Relaxed structures from a DFT study of Cr on Si's site at the Si core of the Frank partial of vacancy type in SiC (P63mc)

They can include metastable forms and reference structures, such as a clean host or a free molecule. Learned potentials proposed many of the starting structures, and made any amorphous part.

The defect in the perfect supercell (C384CrSi383, charge -2, net moment 4 μB), relaxed in r2SCAN:
768
Lattice="15.992 -20.1532 0 15.992 20.1532 0 0 0 12.3107" pbc="T T T"
C 15.992 -18.149 0
Si 17.753 -17.649 0
C 17.784 -15.729 0
Si 15.991 -15.137 0
C 10.66 -13.227 0
C 15.992 -13.23 0
C 21.324 -13.227 0
Si 14.217 -12.602 0
Si 19.544 -12.599 0
C 8.884 -10.702 0
C 14.215 -10.701 0
C 19.546 -10.701 0
Si 10.661 -10.079 0
Si 15.992 -10.081 0
Si 21.322 -10.079 0
C 10.662 -8.189 0
C 15.992 -8.189 0
C 21.323 -8.189 0
Si 7.108 -7.558 0
Si 12.438 -7.559 0
Si 17.769 -7.56 0
Si 23.1 -7.558 0
C 7.111 -5.665 0
C 12.44 -5.664 0
C 17.769 -5.664 0
C 23.099 -5.663 0
Si 5.331 -5.038 0
Si 10.662 -5.04 0
Si 15.992 -5.041 0
Si 21.323 -5.04 0
Si 26.656 -5.034 0
C 5.337 -3.154 0
C 10.665 -3.151 0
C 15.992 -3.151 0
C 21.321 -3.151 0
C 26.651 -3.149 0
Si 3.552 -2.518 0
Si 8.885 -2.519 0
Si 14.216 -2.52 0
Si 19.546 -2.52 0
Si 24.879 -2.517 0
C 30.028 -0.678 0
C 3.566 -0.63 0
C 8.891 -0.625 0
C 14.217 -0.625 0
C 19.543 -0.625 0
C 24.868 -0.624 0
Si 5.326 -0.005 0
Si 10.662 -0.002 0
Si 15.992 -0.002 0
Si 21.322 -0.002 0
Si 26.657 -0.006 0
C 5.335 1.887 0
C 10.665 1.887 0
C 15.992 1.887 0
C 21.32 1.888 0
C 26.65 1.888 0
Si 7.104 2.515 0
Si 12.438 2.518 0
Si 17.769 2.519 0
Si 23.101 2.517 0
Si 28.438 2.511 0
C 7.111 4.413 0
C 12.44 4.413 0
C 17.769 4.413 0
C 23.098 4.413 0
C 28.43 4.415 0
Si 5.329 5.033 0
Si 10.661 5.036 0
Si 15.992 5.038 0
Si 21.324 5.037 0
Si 26.658 5.033 0
C 10.662 6.925 0
C 15.992 6.925 0
C 21.322 6.925 0
Si 8.883 7.556 0
Si 14.215 7.558 0
Si 19.546 7.558 0
Si 24.878 7.555 0
C 8.884 9.451 0
C 14.215 9.451 0
C 19.546 9.451 0
Si 10.661 10.076 0
Si 15.992 10.079 0
Si 21.323 10.076 0
C 10.661 11.963 0
C 15.992 11.963 0
C 21.324 11.961 0
Si 12.438 12.598 0
Si 17.767 12.602 0
C 12.436 14.487 0
C 17.768 14.492 0
Si 15.991 15.142 0
C 15.991 17.029 0
Si 14.187 17.651 0
Cr 15.987 20.128 0
Si 15.111 -17.648 1.526
Si 13.329 -15.119 1.541
Si 18.657 -15.12 1.535
C 13.323 -13.223 1.539
C 18.66 -13.224 1.541
Si 11.551 -12.598 1.538
Si 16.879 -12.602 1.537
C 11.548 -10.7 1.539
C 16.881 -10.701 1.538
C 22.211 -10.702 1.539
Si 7.996 -10.078 1.539
Si 13.327 -10.081 1.538
Si 18.657 -10.081 1.539
C 7.997 -8.19 1.539
C 13.327 -8.189 1.539
C 18.657 -8.189 1.539
C 23.988 -8.19 1.539
Si 9.773 -7.558 1.539
Si 15.104 -7.56 1.538
Si 20.434 -7.559 1.539
Si 25.765 -7.556 1.538
C 9.775 -5.664 1.539
C 15.104 -5.664 1.539
C 20.433 -5.664 1.538
C 25.763 -5.664 1.538
Si 7.996 -5.039 1.539
Si 13.327 -5.04 1.539
Si 18.658 -5.041 1.538
Si 23.989 -5.038 1.539
C 2.677 -3.164 1.539
C 8.001 -3.152 1.539
C 13.329 -3.151 1.539
C 18.657 -3.151 1.538
C 23.985 -3.151 1.539
C 29.31 -3.164 1.547
Si 6.219 -2.518 1.538
Si 11.551 -2.52 1.539
Si 16.881 -2.52 1.538
Si 22.212 -2.519 1.539
Si 27.543 -2.509 1.542
C 6.229 -0.625 1.539
C 11.554 -0.625 1.538
C 16.88 -0.625 1.538
C 22.205 -0.625 1.539
Si 2.657 -0.011 1.542
Si 7.997 -0.002 1.539
Si 13.327 -0.002 1.538
Si 18.657 -0.001 1.538
Si 23.987 -0.002 1.539
Si 29.318 -0.01 1.529
C 2.672 1.888 1.542
C 8.001 1.888 1.539
C 13.329 1.887 1.538
C 18.656 1.887 1.538
C 23.984 1.888 1.539
C 29.31 1.888 1.542
Si 4.436 2.512 1.54
Si 9.773 2.517 1.538
Si 15.104 2.519 1.538
Si 20.435 2.518 1.538
Si 25.768 2.514 1.538
C 4.447 4.414 1.54
C 9.775 4.413 1.539
C 15.104 4.413 1.539
C 20.433 4.413 1.538
C 25.763 4.413 1.539
Si 7.995 5.035 1.538
Si 13.327 5.037 1.538
Si 18.658 5.037 1.539
Si 23.991 5.035 1.538
C 7.997 6.925 1.539
C 13.327 6.925 1.538
C 18.657 6.925 1.539
C 23.987 6.926 1.539
Si 6.217 7.554 1.539
Si 11.549 7.557 1.538
Si 16.881 7.558 1.538
Si 22.212 7.556 1.539
C 11.55 9.451 1.539
C 16.88 9.451 1.538
C 22.211 9.451 1.539
Si 7.995 10.075 1.539
Si 13.327 10.078 1.538
Si 18.657 10.079 1.538
C 13.326 11.963 1.539
C 18.657 11.964 1.538
Si 15.104 12.602 1.537
Si 20.435 12.596 1.538
C 15.103 14.491 1.537
C 20.439 14.485 1.539
Si 13.325 15.117 1.542
Si 18.66 15.118 1.538
C 15.095 -15.728 1.551
C 27.51 -0.621 1.56
Si 16.893 17.652 1.56
C 0.977 -0.677 1.683
C 15.991 -18.265 3.082
Si 17.764 -17.643 3.071
C 17.768 -15.738 3.076
Si 15.987 -15.12 3.076
C 10.66 -13.227 3.078
C 15.993 -13.223 3.08
C 21.324 -13.228 3.078
Si 14.216 -12.599 3.077
Si 19.544 -12.599 3.078
C 8.884 -10.702 3.078
C 14.215 -10.7 3.078
C 19.547 -10.701 3.078
Si 10.662 -10.079 3.077
Si 15.992 -10.081 3.077
Si 21.322 -10.079 3.078
C 10.662 -8.189 3.078
C 15.992 -8.189 3.078
C 21.323 -8.189 3.078
Si 7.107 -7.557 3.078
Si 12.438 -7.559 3.077
Si 17.769 -7.56 3.077
Si 23.1 -7.558 3.077
C 7.11 -5.664 3.078
C 12.44 -5.664 3.078
C 17.769 -5.664 3.077
C 23.098 -5.664 3.077
Si 5.33 -5.036 3.077
Si 10.662 -5.04 3.078
Si 15.992 -5.041 3.077
Si 21.323 -5.04 3.077
Si 26.654 -5.037 3.078
C 5.337 -3.152 3.079
C 10.665 -3.151 3.078
C 15.992 -3.151 3.077
C 21.32 -3.151 3.077
C 26.647 -3.153 3.08
Si 3.555 -2.508 3.075
Si 8.886 -2.519 3.078
Si 14.216 -2.52 3.077
Si 19.546 -2.52 3.077
Si 24.875 -2.518 3.079
C 3.589 -0.62 3.088
C 8.892 -0.625 3.078
C 14.217 -0.625 3.077
C 19.542 -0.625 3.077
C 24.859 -0.625 3.085
C 30.201 -0.63 3.082
Si 0.009 -0.011 3.066
Si 5.341 -0.002 3.084
Si 10.663 -0.002 3.077
Si 15.992 -0.001 3.077
Si 21.321 -0.002 3.078
Si 26.641 -0.001 3.083
C 5.339 1.889 3.079
C 10.665 1.887 3.077
C 15.992 1.887 3.077
C 21.32 1.888 3.078
C 26.646 1.89 3.082
Si 7.107 2.517 3.078
Si 12.439 2.518 3.077
Si 17.769 2.519 3.077
Si 23.1 2.517 3.078
Si 28.432 2.513 3.072
C 7.111 4.414 3.078
C 12.44 4.413 3.078
C 17.769 4.413 3.077
C 23.098 4.413 3.077
C 28.425 4.414 3.08
Si 5.329 5.033 3.077
Si 10.661 5.036 3.077
Si 15.992 5.038 3.077
Si 21.324 5.037 3.077
Si 26.655 5.034 3.078
C 10.662 6.925 3.077
C 15.992 6.925 3.077
C 21.322 6.926 3.078
Si 8.883 7.556 3.077
Si 14.215 7.558 3.077
Si 19.546 7.558 3.077
Si 24.878 7.555 3.078
C 8.884 9.45 3.077
C 14.215 9.45 3.077
C 19.546 9.451 3.077
Si 10.661 10.076 3.077
Si 15.992 10.078 3.077
Si 21.323 10.077 3.078
C 10.66 11.962 3.078
C 15.992 11.963 3.077
C 21.323 11.963 3.078
Si 12.438 12.596 3.078
Si 17.768 12.6 3.078
C 12.434 14.484 3.08
C 17.769 14.488 3.078
Si 15.989 15.118 3.079
C 15.986 16.989 3.085
Si 14.215 17.635 3.075
Si 15.107 -17.641 4.611
C 15.101 -15.738 4.618
Si 13.327 -15.121 4.616
Si 18.653 -15.122 4.614
C 13.326 -13.226 4.616
C 18.658 -13.227 4.617
Si 11.551 -12.599 4.616
Si 16.88 -12.599 4.616
C 11.55 -10.701 4.616
C 16.881 -10.7 4.617
C 22.211 -10.702 4.616
Si 7.996 -10.078 4.616
Si 13.328 -10.08 4.616
Si 18.657 -10.08 4.617
C 7.997 -8.189 4.617
C 13.327 -8.189 4.616
C 18.657 -8.189 4.616
C 23.987 -8.19 4.616
Si 9.773 -7.558 4.617
Si 15.104 -7.56 4.616
Si 20.434 -7.559 4.616
Si 25.765 -7.558 4.616
C 9.775 -5.664 4.617
C 15.104 -5.664 4.616
C 20.433 -5.664 4.616
C 25.762 -5.665 4.617
Si 7.996 -5.038 4.616
Si 13.327 -5.04 4.616
Si 18.658 -5.04 4.616
Si 23.988 -5.039 4.617
C 8.001 -3.151 4.617
C 13.329 -3.151 4.616
C 18.656 -3.151 4.616
C 23.983 -3.152 4.617
C 29.314 -3.154 4.618
C 2.665 -3.148 4.615
Si 6.221 -2.517 4.616
Si 11.552 -2.52 4.616
Si 16.881 -2.52 4.616
Si 22.21 -2.52 4.617
Si 27.541 -2.518 4.616
C 0.883 -0.62 4.636
C 6.237 -0.625 4.622
C 11.555 -0.625 4.616
C 16.879 -0.625 4.616
C 22.202 -0.625 4.618
C 27.533 -0.625 4.619
Si 2.662 -0.007 4.611
Si 8.002 -0.002 4.619
Si 13.328 -0.002 4.616
Si 18.656 -0.001 4.616
Si 23.981 -0.001 4.619
Si 29.321 -0.005 4.611
C 2.666 1.887 4.616
C 8.002 1.888 4.617
C 13.329 1.887 4.616
C 18.656 1.887 4.616
C 23.982 1.888 4.618
C 29.315 1.888 4.616
Si 4.439 2.513 4.615
Si 9.774 2.518 4.617
Si 15.104 2.519 4.616
Si 20.434 2.518 4.616
Si 25.765 2.517 4.617
C 4.443 4.412 4.616
C 9.776 4.413 4.617
C 15.105 4.413 4.616
C 20.433 4.413 4.616
C 25.761 4.415 4.617
Si 7.995 5.035 4.616
Si 13.327 5.037 4.616
Si 18.658 5.038 4.616
Si 23.988 5.036 4.617
C 7.997 6.925 4.617
C 13.327 6.925 4.616
C 18.657 6.926 4.616
C 23.986 6.926 4.616
Si 6.218 7.554 4.616
Si 11.549 7.557 4.616
Si 16.881 7.558 4.616
Si 22.212 7.557 4.616
C 11.55 9.45 4.616
C 16.88 9.451 4.616
C 22.211 9.451 4.617
Si 7.995 10.075 4.616
Si 13.326 10.076 4.616
Si 18.657 10.078 4.616
C 13.326 11.96 4.617
C 18.657 11.963 4.617
Si 15.103 12.597 4.617
Si 20.433 12.599 4.616
C 15.1 14.484 4.618
C 20.435 14.491 4.616
Si 13.325 15.116 4.617
Si 18.654 15.122 4.615
Si 16.874 17.646 4.615
C 15.988 -18.262 6.155
Si 17.766 -17.642 6.155
C 17.768 -15.741 6.155
Si 15.989 -15.122 6.155
C 10.66 -13.227 6.155
C 15.993 -13.227 6.155
C 21.324 -13.228 6.155
Si 14.216 -12.6 6.155
Si 19.544 -12.6 6.155
C 8.884 -10.702 6.155
C 14.215 -10.701 6.155
C 19.546 -10.702 6.155
Si 10.662 -10.079 6.155
Si 15.993 -10.08 6.155
Si 21.322 -10.08 6.155
C 10.662 -8.189 6.155
C 15.992 -8.189 6.155
C 21.322 -8.19 6.155
Si 7.107 -7.556 6.155
Si 12.439 -7.559 6.155
Si 17.769 -7.559 6.155
Si 23.099 -7.559 6.155
C 7.109 -5.663 6.155
C 12.44 -5.664 6.155
C 17.769 -5.663 6.155
C 23.097 -5.665 6.155
Si 5.329 -5.035 6.155
Si 10.662 -5.04 6.155
Si 15.992 -5.041 6.155
Si 21.322 -5.04 6.155
Si 26.653 -5.038 6.155
C 10.666 -3.152 6.155
C 15.992 -3.151 6.155
C 21.319 -3.152 6.155
C 26.648 -3.152 6.155
C 5.333 -3.15 6.155
Si 3.55 -2.513 6.155
Si 8.887 -2.519 6.155
Si 14.216 -2.52 6.155
Si 19.545 -2.52 6.155
Si 24.875 -2.519 6.155
C 3.56 -0.623 6.155
C 8.897 -0.625 6.155
C 14.217 -0.625 6.155
C 19.54 -0.625 6.155
C 24.868 -0.625 6.155
C 30.201 -0.625 6.155
Si 0.001 -0.002 6.155
Si 5.332 -0.003 6.155
Si 10.666 -0.002 6.155
Si 15.992 -0.001 6.155
Si 21.317 -0.001 6.155
Si 26.652 -0.002 6.155
C 5.335 1.887 6.155
C 10.666 1.888 6.155
C 15.992 1.887 6.155
C 21.318 1.888 6.155
C 26.649 1.888 6.155
Si 7.107 2.516 6.155
Si 12.44 2.518 6.155
Si 17.769 2.519 6.155
Si 23.098 2.519 6.155
Si 28.433 2.514 6.155
C 7.109 4.413 6.155
C 12.441 4.413 6.155
C 17.769 4.413 6.155
C 23.096 4.414 6.155
C 28.427 4.414 6.155
Si 5.327 5.032 6.155
Si 10.662 5.037 6.155
Si 15.993 5.038 6.155
Si 21.323 5.037 6.155
Si 26.654 5.034 6.155
C 10.662 6.925 6.155
C 15.992 6.925 6.155
C 21.321 6.926 6.155
Si 8.884 7.556 6.155
Si 14.215 7.557 6.155
Si 19.546 7.558 6.155
Si 24.877 7.556 6.155
C 14.215 9.45 6.155
C 8.884 9.45 6.155
C 19.545 9.451 6.155
Si 10.661 10.075 6.155
Si 15.992 10.077 6.155
Si 21.322 10.077 6.155
C 10.66 11.962 6.155
C 15.992 11.961 6.155
C 21.323 11.964 6.155
Si 12.438 12.596 6.155
Si 17.768 12.6 6.155
C 12.434 14.486 6.155
C 17.768 14.491 6.155
Si 15.989 15.119 6.155
C 15.989 17 6.155
Si 14.213 17.637 6.155
Si 15.107 -17.641 7.699
C 15.101 -15.738 7.692
Si 13.327 -15.121 7.694
Si 18.653 -15.122 7.696
C 13.326 -13.226 7.694
C 18.658 -13.227 7.693
Si 11.551 -12.599 7.694
Si 16.88 -12.599 7.694
C 11.55 -10.701 7.694
C 16.881 -10.7 7.693
C 22.211 -10.702 7.694
Si 7.996 -10.078 7.694
Si 13.328 -10.08 7.694
Si 18.657 -10.08 7.694
C 7.997 -8.189 7.694
C 13.327 -8.189 7.694
C 18.657 -8.189 7.694
C 23.987 -8.19 7.694
Si 9.773 -7.558 7.694
Si 15.104 -7.56 7.694
Si 20.434 -7.559 7.694
Si 25.765 -7.558 7.694
C 9.775 -5.664 7.694
C 15.104 -5.664 7.694
C 20.433 -5.664 7.694
C 25.762 -5.665 7.694
Si 7.996 -5.038 7.694
Si 13.327 -5.04 7.694
Si 18.658 -5.04 7.694
Si 23.988 -5.039 7.694
C 8.001 -3.151 7.693
C 13.329 -3.151 7.694
C 18.656 -3.151 7.694
C 23.983 -3.152 7.693
C 29.314 -3.154 7.692
C 2.665 -3.148 7.695
Si 6.221 -2.517 7.694
Si 11.552 -2.52 7.694
Si 16.881 -2.52 7.694
Si 22.21 -2.52 7.693
Si 27.541 -2.518 7.694
C 0.883 -0.62 7.674
C 6.237 -0.625 7.689
C 11.555 -0.625 7.695
C 16.879 -0.625 7.694
C 22.202 -0.625 7.692
C 27.533 -0.625 7.691
Si 2.662 -0.007 7.699
Si 8.002 -0.002 7.691
Si 13.328 -0.002 7.694
Si 18.656 -0.001 7.694
Si 23.981 -0.001 7.691
Si 29.321 -0.005 7.699
C 2.666 1.887 7.694
C 8.002 1.888 7.693
C 13.329 1.887 7.694
C 18.656 1.887 7.694
C 23.982 1.888 7.692
C 29.315 1.888 7.694
Si 4.439 2.513 7.696
Si 9.774 2.518 7.693
Si 15.104 2.519 7.694
Si 20.434 2.518 7.694
Si 25.765 2.517 7.694
C 4.443 4.412 7.694
C 9.776 4.413 7.694
C 15.105 4.413 7.694
C 20.433 4.413 7.694
C 25.761 4.415 7.693
Si 7.995 5.035 7.694
Si 13.327 5.037 7.694
Si 18.658 5.038 7.694
Si 23.988 5.036 7.694
C 7.997 6.925 7.694
C 13.327 6.925 7.694
C 18.657 6.926 7.694
C 23.986 6.926 7.694
Si 6.218 7.554 7.694
Si 11.549 7.557 7.694
Si 16.881 7.558 7.694
Si 22.212 7.557 7.694
C 11.55 9.45 7.694
C 16.88 9.451 7.694
C 22.211 9.451 7.694
Si 7.995 10.075 7.694
Si 13.327 10.076 7.694
Si 18.657 10.078 7.694
C 13.326 11.96 7.693
C 18.657 11.963 7.694
Si 15.103 12.597 7.693
Si 20.433 12.599 7.694
C 15.1 14.484 7.692
C 20.435 14.491 7.694
Si 13.325 15.116 7.693
Si 18.654 15.122 7.695
Si 16.874 17.646 7.695
C 15.991 -18.265 9.228
Si 17.764 -17.643 9.239
C 17.768 -15.738 9.234
Si 15.987 -15.12 9.234
C 10.66 -13.227 9.233
C 15.993 -13.223 9.231
C 21.324 -13.228 9.232
Si 14.216 -12.599 9.234
Si 19.544 -12.599 9.232
C 8.884 -10.702 9.232
C 14.215 -10.7 9.232
C 19.547 -10.701 9.232
Si 10.662 -10.079 9.233
Si 15.992 -10.081 9.233
Si 21.322 -10.079 9.233
C 10.662 -8.189 9.232
C 15.992 -8.189 9.233
C 21.323 -8.189 9.233
Si 7.107 -7.557 9.233
Si 12.438 -7.559 9.233
Si 17.769 -7.56 9.233
Si 23.1 -7.558 9.233
C 7.11 -5.664 9.232
C 12.44 -5.664 9.233
C 17.769 -5.664 9.233
C 23.098 -5.664 9.233
Si 5.33 -5.036 9.233
Si 10.662 -5.04 9.233
Si 15.992 -5.041 9.233
Si 21.323 -5.04 9.233
Si 26.654 -5.037 9.232
C 5.337 -3.152 9.232
C 10.665 -3.151 9.232
C 15.992 -3.151 9.233
C 21.32 -3.151 9.233
C 26.647 -3.153 9.23
Si 3.555 -2.508 9.236
Si 8.886 -2.519 9.233
Si 14.216 -2.52 9.233
Si 19.546 -2.52 9.233
Si 24.875 -2.518 9.231
C 3.589 -0.62 9.222
C 8.892 -0.625 9.232
C 14.217 -0.625 9.233
C 19.542 -0.625 9.233
C 24.859 -0.625 9.226
C 30.201 -0.63 9.228
Si 0.009 -0.01 9.245
Si 5.341 -0.002 9.226
Si 10.663 -0.002 9.233
Si 15.992 -0.001 9.233
Si 21.321 -0.002 9.233
Si 26.641 -0.001 9.228
C 5.339 1.889 9.231
C 10.665 1.887 9.233
C 15.992 1.887 9.233
C 21.32 1.888 9.233
C 26.646 1.89 9.229
Si 7.107 2.517 9.232
Si 12.439 2.518 9.233
Si 17.769 2.519 9.233
Si 23.1 2.517 9.233
Si 28.432 2.513 9.238
C 7.111 4.414 9.232
C 12.44 4.413 9.233
C 17.769 4.413 9.233
C 23.098 4.413 9.233
C 28.425 4.414 9.23
Si 5.329 5.033 9.233
Si 10.661 5.036 9.233
Si 15.992 5.038 9.233
Si 21.324 5.037 9.233
Si 26.655 5.033 9.232
C 10.662 6.925 9.233
C 15.992 6.925 9.233
C 21.322 6.926 9.233
Si 8.883 7.556 9.233
Si 14.215 7.558 9.233
Si 19.546 7.558 9.233
Si 24.878 7.555 9.233
C 8.884 9.45 9.233
C 14.215 9.45 9.233
C 19.545 9.451 9.233
Si 10.661 10.076 9.233
Si 15.992 10.078 9.233
Si 21.323 10.077 9.232
C 10.66 11.962 9.233
C 15.992 11.963 9.233
C 21.323 11.963 9.232
Si 12.438 12.596 9.232
Si 17.768 12.6 9.233
C 12.434 14.484 9.23
C 17.769 14.488 9.232
Si 15.989 15.118 9.231
C 15.986 16.989 9.225
Si 14.215 17.635 9.235
C 0.977 -0.677 10.628
Si 15.111 -17.649 10.785
C 15.095 -15.728 10.76
Si 13.329 -15.119 10.769
Si 18.657 -15.12 10.775
C 13.323 -13.223 10.771
C 18.66 -13.224 10.77
Si 11.551 -12.598 10.772
Si 16.879 -12.602 10.773
C 11.548 -10.7 10.772
C 16.881 -10.701 10.772
C 22.211 -10.702 10.771
Si 7.996 -10.078 10.771
Si 13.327 -10.081 10.772
Si 18.657 -10.081 10.771
C 7.997 -8.19 10.771
C 13.327 -8.189 10.772
C 18.657 -8.189 10.771
C 23.988 -8.19 10.772
Si 9.773 -7.558 10.771
Si 15.104 -7.56 10.772
Si 20.434 -7.559 10.772
Si 25.765 -7.556 10.772
C 9.775 -5.664 10.771
C 15.104 -5.664 10.772
C 20.433 -5.664 10.772
C 25.764 -5.664 10.772
Si 7.996 -5.039 10.771
Si 13.327 -5.04 10.772
Si 18.658 -5.041 10.772
Si 23.989 -5.038 10.772
C 2.677 -3.164 10.771
C 8.001 -3.152 10.771
C 13.329 -3.151 10.772
C 18.656 -3.151 10.772
C 23.985 -3.151 10.771
C 29.31 -3.164 10.763
Si 6.219 -2.518 10.772
Si 11.551 -2.52 10.772
Si 16.881 -2.52 10.772
Si 22.212 -2.519 10.772
Si 27.543 -2.509 10.768
C 6.229 -0.625 10.771
C 11.554 -0.625 10.772
C 16.88 -0.625 10.772
C 22.205 -0.625 10.771
C 27.51 -0.62 10.75
Si 2.657 -0.011 10.768
Si 7.997 -0.002 10.772
Si 13.327 -0.002 10.772
Si 18.657 -0.001 10.772
Si 23.987 -0.002 10.771
Si 29.318 -0.01 10.782
C 2.672 1.888 10.768
C 8.001 1.888 10.772
C 13.329 1.887 10.772
C 18.656 1.887 10.772
C 23.984 1.888 10.771
C 29.31 1.888 10.769
Si 4.436 2.512 10.771
Si 9.773 2.517 10.772
Si 15.104 2.519 10.772
Si 20.435 2.518 10.772
Si 25.768 2.514 10.772
C 4.447 4.414 10.771
C 9.775 4.413 10.771
C 15.104 4.413 10.772
C 20.433 4.413 10.772
C 25.763 4.413 10.772
Si 7.995 5.035 10.772
Si 13.327 5.037 10.772
Si 18.658 5.037 10.772
Si 23.991 5.035 10.772
C 7.997 6.925 10.772
C 13.327 6.925 10.772
C 18.657 6.925 10.772
C 23.987 6.926 10.772
Si 6.217 7.554 10.772
Si 11.549 7.557 10.772
Si 16.881 7.558 10.772
Si 22.212 7.556 10.771
C 11.55 9.451 10.772
C 16.88 9.451 10.772
C 22.211 9.451 10.771
Si 7.995 10.075 10.772
Si 13.327 10.078 10.772
Si 18.657 10.079 10.772
C 13.326 11.963 10.771
C 18.657 11.964 10.772
Si 15.104 12.602 10.773
Si 20.435 12.596 10.772
C 15.103 14.491 10.773
C 20.439 14.485 10.771
Si 13.325 15.117 10.769
Si 18.66 15.118 10.772
Si 16.893 17.652 10.75
